Computed values

Q: What does B3LYP-D4/C-PCM with 12 explicit outer waters give for [Hf(C6H4NO2)(OH)(H2O)5]²⁺(aq) (dodecahedral, singlet, ligand bound by 1 carboxyl O and 1 ring N; ligand, in any protonation state: picolinate)?
A: The mean length of the Hf–O bonds to the ligand's carboxyl donors is 2.145 angstrom, the d_av(Hf–N_ring) is 2.457 angstrom, the average Hf–OH bond length is 2.055 angstrom, the ⟨r(Hf–OH2)⟩ is 2.260 angstrom, the no. of H-bonds donated to outer H₂O is 9 and the number of hydrogen bonds accepted from outer-sphere water molecules is 3.

Task: estimate the B3LYP-D4/C-PCM with 12 explicit outer waters result for [Hf(C4H5NO4)(OH)2(H2O)3] in water (dodecahedral, singlet, ligand bound by 1 amine N and 2 carboxyl O; ligand, in any protonation state: iminodiacetate).
Answer: mean length of the Hf–O bonds to the ligand's carboxyl donors 2.174 angstrom, average bond distance between Hf and the amine N of the ligand 2.453 angstrom, average Hf–OH bond length 2.100 angstrom, ⟨r(Hf–OH2)⟩ 2.336 angstrom, no. of H-bonds donated to outer H₂O 8 and number of hydrogen bonds accepted from outer-sphere water molecules 7